Simulation summary

formula, symmetry, case, functional, remark, result
AlAu2, Pnma, r2SCAN-optimized geometry with lattice parameters b < a < c, PBEsol, -, Sharvin conductance per unit area through the (111) plane 0.551 ×10¹⁵ S/m²
Ru2SrAs2, I4/mmm, r2SCAN lattice parameters and atomic positions, LAK, -, Sharvin conductance per unit area through the (001) plane 0.298 ×10¹⁵ S/m²; Sharvin conductance per unit area through the (100) plane 0.336 ×10¹⁵ S/m²; Sharvin conductance per unit area through the (110) plane 0.327 ×10¹⁵ S/m²; Sharvin conductance per unit area through the (101) plane 0.342 ×10¹⁵ S/m²; Sharvin conductance per unit area through the (111) plane 0.328 ×10¹⁵ S/m²
GaRhY, Pnma, r2SCAN-optimized geometry with lattice parameters b < a < c, PBEsol, -, Sharvin conductance per unit area through the (001) plane 0.245 ×10¹⁵ S/m²; Sharvin conductance per unit area through the (100) plane 0.462 ×10¹⁵ S/m²; Sharvin conductance per unit area through the (010) plane 0.625 ×10¹⁵ S/m²; Sharvin conductance per unit area through the (110) plane 0.625 ×10¹⁵ S/m²; Sharvin conductance per unit area through the (101) plane 0.386 ×10¹⁵ S/m²; Sharvin conductance per unit area through the (011) plane 0.563 ×10¹⁵ S/m²
Heusler YAu2In, Fm-3m, r2SCAN structure, LAK, -, Sharvin conductance per unit area through the (001) plane 0.621 ×10¹⁵ S/m²; Sharvin conductance per unit area through the (110) plane 0.617 ×10¹⁵ S/m²; Sharvin conductance per unit area through the (111) plane 0.657 ×10¹⁵ S/m²
Os, P63/mmc, -, r2SCAN (VASP), not checked against measurements, Sharvin conductance per unit area through the (0001) plane 1.43 ×10¹⁵ S/m²; Sharvin conductance per unit area through the (10-10) plane 1.11 ×10¹⁵ S/m²; Sharvin conductance per unit area through the (11-20) plane 1.17 ×10¹⁵ S/m²; Sharvin conductance per unit area through the (10-11) plane 1.32 ×10¹⁵ S/m²; orientation-averaged ballistic conductance per unit area 1.33 ×10¹⁵ S/m²
LiCaSn, P-6m2, r2SCAN structure, HSE06, -, Sharvin conductance per unit area through the (0001) plane 0.182 ×10¹⁵ S/m²; Sharvin conductance per unit area through the (10-10) plane 0.222 ×10¹⁵ S/m²; Sharvin conductance per unit area through the (11-20) plane 0.227 ×10¹⁵ S/m²; Sharvin conductance per unit area through the (10-11) plane 0.223 ×10¹⁵ S/m²
Pd2BaSb2, I4/mmm, r2SCAN lattice parameters and atomic positions, r2SCAN, "without dispersion, so weakly bound layers or chains may lie too far apart", Sharvin conductance per unit area through the (001) plane 0.527 ×10¹⁵ S/m²; Sharvin conductance per unit area through the (100) plane 0.439 ×10¹⁵ S/m²; Sharvin conductance per unit area through the (110) plane 0.427 ×10¹⁵ S/m²; Sharvin conductance per unit area through the (101) plane 0.455 ×10¹⁵ S/m²; Sharvin conductance per unit area through the (111) plane 0.442 ×10¹⁵ S/m²
AlAgLi2, F-43m, r2SCAN lattice parameters and atomic positions, HSE06, -, Sharvin conductance per unit area through the (001) plane 0.852 ×10¹⁵ S/m²; Sharvin conductance per unit area through the (110) plane 0.830 ×10¹⁵ S/m²; Sharvin conductance per unit area through the (111) plane 0.859 ×10¹⁵ S/m²